Q: What does MACE-MPA-0 (machine-learned potential) give for BaMn2Sn2 in I4/mmm?
A: The volume is 26.3 Å³/atom.